Simulation summary

copper rhenium fluoride (CuReF₆) (P1̄); r²SCAN; mean Bader basin volume (Cu): 9.3 Å³; mean Bader basin volume (Re): 11.2 Å³; mean Bader basin volume (F): 13.6 Å³
Ca(BF₄)₂ (C2/m); r²SCAN; mean Bader basin volume (Ca): 12.2 Å³; mean Bader basin volume (B): 1.0 Å³; mean Bader basin volume (F): 15.7 Å³
Na₂ZnU₂(C₂O₄)₆·4H₂O (P1̄); r²SCAN+U; mean Bader basin volume (Na): 9.4 Å³; mean Bader basin volume (Zn): 9.0 Å³; mean Bader basin volume (U): 15.7 Å³; mean Bader basin volume (H): 1.8 Å³; mean Bader basin volume (C): 4.9 Å³; mean Bader basin volume (O): 15.6 Å³
Pb₂Hg₄O(NO₃)₆ (Fd3̄m); r²SCAN; mean Bader basin volume (Pb): 21.3 Å³; mean Bader basin volume (Hg): 24.5 Å³; mean Bader basin volume (N): 5.7 Å³; mean Bader basin volume (O): 14.7 Å³
C30H28B2N2O4 (P-1); r²SCAN+rVV10; mean Bader basin volume (C): 10.4 Å³; mean Bader basin volume (H): 6.5 Å³; mean Bader basin volume (B): 1.5 Å³; mean Bader basin volume (O): 14.2 Å³; mean Bader basin volume (N): 11.2 Å³
SrCa₆O(PO₄)₄ (R3̄m); r²SCAN; mean Bader basin volume (Sr): 18.7 Å³; mean Bader basin volume (Ca): 11.5 Å³; mean Bader basin volume (P): 2.8 Å³; mean Bader basin volume (O): 15.3 Å³
Y₅SbTe₅ (C2/m); r²SCAN+rVV10; mean Bader basin volume (Y): 16.7 Å³; mean Bader basin volume (Sb): 41.9 Å³; mean Bader basin volume (Te): 43.8 Å³
Y2MgGa9 (P4/mmm); r²SCAN; mean Bader basin volume (Y): 15.3 Å³; mean Bader basin volume (Mg): 6.0 Å³; mean Bader basin volume (Ga): 20.9 Å³
barium hafnium oxide (Ba₂Hf₇O₁₆) (R3̄); r²SCAN; mean Bader basin volume (Ba): 21.7 Å³; mean Bader basin volume (Hf): 10.0 Å³; mean Bader basin volume (O): 13.1 Å³
Hf₃CSb (Cmcm); r²SCAN; mean Bader basin volume (Hf): 15.4 Å³; mean Bader basin volume (C): 14.7 Å³; mean Bader basin volume (Sb): 28.9 Å³
C₁₀H₉ClO₂ (P1̄); r²SCAN+rVV10; mean Bader basin volume (C): 9.9 Å³; mean Bader basin volume (H): 5.6 Å³; mean Bader basin volume (O): 16.3 Å³; mean Bader basin volume (Cl): 31.3 Å³
BaSnSe₂F (P4/nmm); r²SCAN+rVV10; mean Bader basin volume (Ba): 24.0 Å³; mean Bader basin volume (Sn): 21.5 Å³; mean Bader basin volume (Se): 32.9 Å³; mean Bader basin volume (F): 14.3 Å³
thallium nickel palladium selenide (Tl₂NiPd₃Se₆) (P3̄m1); r²SCAN; mean Bader basin volume (Tl): 27.8 Å³; mean Bader basin volume (Ni): 10.5 Å³; mean Bader basin volume (Pd): 17.6 Å³; mean Bader basin volume (Se): 25.8 Å³
intermetallic SrCaPd₂Ga₄ (Amm2); r²SCAN; mean Bader basin volume (Sr): 18.7 Å³; mean Bader basin volume (Ca): 14.7 Å³; mean Bader basin volume (Pd): 22.9 Å³; mean Bader basin volume (Ga): 21.3 Å³
intermetallic Pd₅Pt₆Bi (Immm); r²SCAN; mean Bader basin volume (Pd): 14.4 Å³; mean Bader basin volume (Pt): 16.9 Å³; mean Bader basin volume (Bi): 16.4 Å³
scandium rhodium chloride (Sc₇RhCl₁₂) (R3̄); r²SCAN; mean Bader basin volume (Sc): 11.1 Å³; mean Bader basin volume (Rh): 30.5 Å³; mean Bader basin volume (Cl): 30.1 Å³
calcium rhodium platinum germanide (Ca₂RhPt₄Ge₃) (P4̄m2); r²SCAN; mean Bader basin volume (Ca): 13.0 Å³; mean Bader basin volume (Rh): 18.2 Å³; mean Bader basin volume (Pt): 22.7 Å³; mean Bader basin volume (Ge): 15.9 Å³
Co4Ir3 (P-1); r²SCAN; mean Bader basin volume (Co): 10.0 Å³; mean Bader basin volume (Ir): 16.3 Å³
intermetallic Zr₆MnCu (I4/mmm); r²SCAN; mean Bader basin volume (Zr): 20.6 Å³; mean Bader basin volume (Mn): 20.6 Å³; mean Bader basin volume (Cu): 19.8 Å³
LiOH·H2O (C2/m); r²SCAN+rVV10; mean Bader basin volume (Li): 3.0 Å³; mean Bader basin volume (O): 17.7 Å³; mean Bader basin volume (H): 1.8 Å³
rubidium lithium lutetium fluoride (Rb₂LiLuF₆) (Fm3̄m); r²SCAN; mean Bader basin volume (Rb): 23.1 Å³; mean Bader basin volume (Li): 3.2 Å³; mean Bader basin volume (Lu): 11.4 Å³; mean Bader basin volume (F): 15.1 Å³
sodium lead magnesium fluoride (Na₂PbMgF₆) (R3); r²SCAN; mean Bader basin volume (Na): 8.2 Å³; mean Bader basin volume (Pb): 22.0 Å³; mean Bader basin volume (Mg): 4.6 Å³; mean Bader basin volume (F): 16.2 Å³
vanadium sulfide (V₃S₂) (I4/mmm); r²SCAN+rVV10; mean Bader basin volume (V): 11.5 Å³; mean Bader basin volume (S): 20.1 Å³
intermetallic La₂Rh₃Ga₅ (Ibam); r²SCAN; mean Bader basin volume (La): 21.3 Å³; mean Bader basin volume (Rh): 21.2 Å³; mean Bader basin volume (Ga): 16.6 Å³
CsK2Mg2F7 (I4/mmm); r²SCAN; mean Bader basin volume (Cs): 26.3 Å³; mean Bader basin volume (K): 19.1 Å³; mean Bader basin volume (Mg): 4.7 Å³; mean Bader basin volume (F): 14.8 Å³
intermetallic Ni₅Rh₂Pd₂ (P1̄); r²SCAN; mean Bader basin volume (Ni): 10.8 Å³; mean Bader basin volume (Rh): 14.4 Å³; mean Bader basin volume (Pd): 14.7 Å³
La₄BiPSe₂ (P2/m); r²SCAN+rVV10; mean Bader basin volume (La): 23.7 Å³; mean Bader basin volume (Bi): 42.4 Å³; mean Bader basin volume (P): 34.2 Å³; mean Bader basin volume (Se): 34.5 Å³
Ba₂BiCmO₆ (P2₁/c); r²SCAN; mean Bader basin volume (Ba): 23.9 Å³; mean Bader basin volume (Bi): 12.5 Å³; mean Bader basin volume (Cm): 16.4 Å³; mean Bader basin volume (O): 14.7 Å³
C₂₅H₃₀Ag₂B₂F₈N₁₀O₂ (P1); r²SCAN+rVV10; mean Bader basin volume (Ag): 20.3 Å³; mean Bader basin volume (B): 1.0 Å³; mean Bader basin volume (C): 9.0 Å³; mean Bader basin volume (O): 16.0 Å³; mean Bader basin volume (N): 13.2 Å³; mean Bader basin volume (H): 5.5 Å³
bismuth gallium sulfide (Bi₃GaS₆) (Cmc2₁); r²SCAN+rVV10; mean Bader basin volume (Bi): 21.9 Å³; mean Bader basin volume (Ga): 13.0 Å³; mean Bader basin volume (S): 27.6 Å³
intermetallic CrMn₅Ru₂ (C2); r²SCAN; mean Bader basin volume (Cr): 12.0 Å³; mean Bader basin volume (Mn): 12.1 Å³; mean Bader basin volume (Ru): 18.6 Å³
intermetallic La₂Ag₃Au₂ (C2/m); r²SCAN; mean Bader basin volume (La): 22.3 Å³; mean Bader basin volume (Ag): 22.2 Å³; mean Bader basin volume (Au): 26.0 Å³